| Compound | Symmetry | System | Functional | Remark | Result |
|---|---|---|---|---|---|
| amorphous HfO2 with 6.7 OH/nm² | - | reaction O-H* + HfCpCl3 → O-HfCl3* + CpH (HfCpCl3 = trichloro(cyclopentadienyl)hafnium) at a full inhibitor layer of bis(dimethylamino)dimethylsilane (bound by SiMe2(NMe2)2 + H* → SiC4H12N* + C2H7N; 1.7 per nm²), less one molecule per cell,, 1.19 nm² cell, gas at 10 Pa | transition-state theory on optB88-vdW//r²SCAN+rVV10 | not checked against measurements; a higher saddle may lie on the way; an unconfirmed saddle; includes a rearrangement of the surface; one patch of a glass that a learned potential made; other bonds change too; with estimated vibrations | log10 of the net turnover frequency in s⁻¹ at 150 °C, neglecting competing reactions 4.1; log10 of the net turnover frequency in s⁻¹ at 250 °C, neglecting competing reactions 4.0; log10 of the net turnover frequency in s⁻¹ at 350 °C, neglecting competing reactions 3.5 |
| SiF3–CH3 + H3PO4 (aqueous Si–C cleavage, low-k organosilicate cluster model) | - | 3 further explicit waters, etchant at 1 mol/L, associative path | PBE0-D3(BJ)/SMD//B3LYP-D4 | this method missed its lab check | free energy of the pre-reaction complex with respect to the isolated reactants at 25 °C 32.8 kJ mol⁻¹; free energy of the Si–O bond-forming transition state TS1 relative to the isolated reactants at 25 °C 44.3 kJ mol⁻¹; Gibbs energy of the addition intermediate at 25 °C measured from the isolated reactants 39.7 kJ mol⁻¹; Gibbs energy of the second transition state relative to the separated reactants (Si-O forms, Si-C breaks and H transfer, 25 °C) 154.4 kJ/mol; ΔG_PC relative to isolated reactants (T = 25 °C) -37.2 kJ mol⁻¹ |
| low-density a-InGaZnO4 (ρ = 4.75 g/cm³) | - | O atom (bonded to 2 In, 1 Ga and 1 Zn; 3.35 Å from the defect) at an O vacancy (charge 0; the missing O was bonded to 1 In and 2 Ga; nearest metals In at 1.6 Å, Ga at 1.6 Å, Ga at 2.5 Å, Ga at 3.3 Å and Ga at 3.6 Å) | r²SCAN | not checked against measurements; a learned potential made the glass; includes a lasting rearrangement of the glass; with the core hole its sign may differ | initial-state O 1s core-level binding energy shift relative to the O average in the defect-free film 0.49 eV; initial-state O 1s core-level binding energy shift relative to the same atom in the defect-free structure 0.00 eV |
| aqueous-phase Si–O bond scission in the SiO2 model cluster Si(OSiH3)2F-OSiH3 by H2O with the assistance of F⁻ | - | 3 further explicit waters, etchant at 1 mol/L, associative path | B3LYP-D4/C-PCM | this method missed its lab check | Gibbs free energy increase at 25 °C between the two points that define the ωB97M-V barrier 55.4 kJ mol⁻¹ |
| low-cristobalite SiO2 (101) facet terminated by single silanols at 4.9/nm² | - | O atom (in C4H13HfN2O; bonded to H and Hf; accepting an H bond from O) of the adsorbed product of the step O-Hf(C5H5)(NMe2)2* + H2O → O-Hf(NMe2)2(OH)* + CpH (earlier: HfCp(NMe2)3 binds at O-H and loses NMe2 as HNMe2), coverage 0.61 per nm² | HSE06 ΔSCF on r²SCAN+rVV10 geometries | not checked against measurements; the product may have lower forms | ΔBE(O 1s) vs. gas-phase H2O (reference O bonded to 2 H) -2.43 eV |
| INT2 for Si–O cleavage by HF in the SiO2 cluster model Si(OSiH3)(OH)2-OSiH3 in aqueous solution | - | 6 further explicit waters, etchant at 1 mol/L, associative path; at this point: adduct | B3LYP-D4/C-PCM | - | length of the Si–O bond to the leaving group 1.967 angstrom; d(Si–F) of the new bond 1.678 angstrom; bond angle between the newly attached and departing groups 178 ° |
| InP | F-43m | under a constant hydrostatic pressure of 4 GPa, in shear on (111) along [11-2], other stresses relaxed, stress and strain counted from the hydrostatic state | r²SCAN | not checked against measurements | ideal shear strength τ_max (first peak of true stress vs. strain) 3.88 GPa; engineering shear strain γ_m corresponding to the stress maximum 31.5 % |
| Si0.5Ge0.5(100), with OH on each dimer's Si and H on its Ge, on alternate sides of the row | - | reaction O-H* + SiMe3(NMe2) → O-SiMe3* + HNMe2 (SiMe3(NMe2) = (dimethylamino)trimethylsilane), 1.22 nm² cell, gas at 10 Pa | transition-state theory on ωB97M-V//r²SCAN+rVV10 | r2SCAN+rVV10 missed its lab check on sticking probabilities; one random arrangement of the alloy | Arrhenius parameter E_a for the rate constant from the adsorbed state at 250 °C 0.52 eV; lg(k/s⁻¹) for the reaction starting from the adsorbed state, 250 °C 6.6; log10 of the backward rate constant (s⁻¹) at 250 °C 0.7; log10 of the reaction probability per surface collision at 250 °C -4.3 |
| otherwise H-covered Si(110) | - | band of the Ge-H stretch of GeH bonded to Ge and two Si (one mode per cell) at the reacting site before the step Cl* + H* → HCl(g) (at two bonded surface atoms (Ge-Cl and Ge-H)), 1.3 nm² cell | rev-vdW-DF2 | not checked against measurements | out-of-plane IR intensity per cell 11 km/mol |
| gas-phase reaction V(tBu)Cl3 → VCl3 + tBu | - | - | PBE0-D3(BJ) | - | bond dissociation enthalpy at 298 K 149.0 kJ mol⁻¹; entropy of reaction, ΔS_rxn (T = 298 K, P = 1 bar) 193 J/(mol K) |
| β-Si3N4 (0001) slab with 6.0 surface NH2 and 6.0 surface NH per square nanometer | - | etch step (*N)2(*NH)Si(NH2) + HF(g) → (*N)2(*NH)SiF + NH3(g) (HF replacing NH2), 1.50 nm² cell | RPBE//r²SCAN+rVV10 | r2SCAN+rVV10 missed its lab check on barriers | intrinsic barrier from the adsorbed state 1.23 eV; TS energy relative to separated reactants 0.74 eV; reverse barrier height referenced to the adsorbed products 1.92 eV |
| C14 Cu2Cd | - | - | HSE06 | not checked against measurements | resistivity–mean free path product for transport along a, constant-λ approximation 8.45 ×10⁻¹⁶ Ω m²; product of bulk resistivity and electron mean free path for current along c, with constant mean free path 11.8 ×10⁻¹⁶ Ω m²; ρλ averaged over directions at constant λ 9.33 ×10⁻¹⁶ Ω m² |
| interstitial O in amorphous In-Ga-Zn oxide (In:Ga:Zn = 1:3:2) | - | at a site where it rests at charge 0 as a peroxide ion, with O bonded to Ga at 1.96 Å, Zn at 2.13 Å, and O bonded to Ga at 1.94 Å, Ga at 2.19 Å, Fermi level at the conduction band minimum, against ½O2 | HSE06 | a learned potential made the glass; not checked against measurements, and a related check on crystals missed; one site in one model | formation energy in charge state 0 0.62 eV; formation energy in charge state -2 -1.50 eV |
| gaseous GeFBr | - | name: bromofluorogermylene | CCSD(T)//ωB97X-D3(BJ) | - | ionisation energy (vertical) 10.61 eV |
| H_i near the a-Al2O3/a-In3GaZn2O8 interface | - | 0.2 Å into the amorphous Al2O3 from interface 2, bonded to 1 O at charge +1, bonded to 1 Ga at charge -1 | HISS | one site in one model; one charge is only metastable; the same calculation in HSE06 missed its lab check | E_t − E_v (+1/-1), a-In3GaZn2O8 4.04 eV |
| bixbyite In2O3 | - | Co substitutional on In (Co_In), charge +1, spin 1/2, on the In site with 6 O at a mean 2.18 Å, about S6 symmetry, nucleus: O with 1 Co at 1.94 Å and 3 In at 2.22 to 2.27 Å, 1.94 Å from the atom with the most spin, mean of 6 alike | HSE06 | - | principal component of A(¹⁷O) with the smallest absolute value -9.32 MHz; intermediate-magnitude principal value of the ¹⁷O hyperfine tensor -16.5 MHz; largest-magnitude principal value of the ¹⁷O hyperfine tensor 19.9 MHz; core spin-polarisation contribution to A_iso(¹⁷O) -8.06 MHz |